Computed values

Au2 Ca1 Eu1 In4 [Amm2, no. 38] was studied in r2SCAN, where its Ca-3d N(EF) per eV per Ca atom equals 0.29, its Eu-5d N(EF) per eV per Eu atom equals 0.44, its Eu-4f N(EF) per eV per Eu atom equals 0.65, its Au-5d N(EF) per eV per Au atom equals 0.050, its In-5s N(EF) per eV per In atom equals 0.042 and its In-5p N(EF) per eV per In atom equals 0.28.
LaZn2Al3 [C2/m] was studied in r2SCAN, where its La-5d N(EF) per eV per La atom equals 0.51, its La-4f N(EF) per eV per La atom equals 0.10, its Zn-3d N(EF) per eV per Zn atom equals 0.011 and its Al-3p N(EF) per eV per Al atom equals 0.23.
C1 P3 Se3 Y8 [R-3m, no. 166] was studied in r2SCAN, where its Y-4d N(EF) per eV per Y atom equals 0.68, its C-2p N(EF) per eV per C atom equals 0.045, its P-3p N(EF) per eV per P atom equals 0.077 and its Se-4p N(EF) per eV per Se atom equals 0.077.
Within r2SCAN, SrRhSi2 [Cmcm] is found to have a Sr-4d N(EF) per eV per Sr atom of 0.26, a Rh-4d N(EF) per eV per Rh atom of 0.34 and a Si-3p N(EF) per eV per Si atom of 0.28.
Ag1 Pt3 Sr4 [Pmm2, no. 25] was studied in r2SCAN, where its Sr-4d N(EF) per eV per Sr atom equals 0.24, its Pt-5d N(EF) per eV per Pt atom equals 0.087 and its Ag-4d N(EF) per eV per Ag atom equals 0.015.
Within r2SCAN+U, Cs2 F12 Sc1 V3 [R-3m, no. 166] is found to have a Sc-3d N(EF) per eV per Sc atom of 0.002, a V-3d N(EF) per eV per V atom of 0.56 and a F-2p N(EF) per eV per F atom of 0.018.
Within r2SCAN, Al3 Cu1 Zr2 [R-3m, no. 166] is found to have a Zr-4d N(EF) per eV per Zr atom of 1.05, a Cu-3d N(EF) per eV per Cu atom of 0.12 and an Al-3p N(EF) per eV per Al atom of 0.19.
Within r2SCAN+rVV10, As1 La6 S2 Te3 [C2/m, no. 12] is found to have a La-5d N(EF) per eV per La atom of 0.59, a La-4f N(EF) per eV per La atom of 0.11, an As-4s N(EF) per eV per As atom of 0.003, an As-4p N(EF) per eV per As atom of 0.058, a Te-5s N(EF) per eV per Te atom of 0.002 and a Te-5p N(EF) per eV per Te atom of 0.061.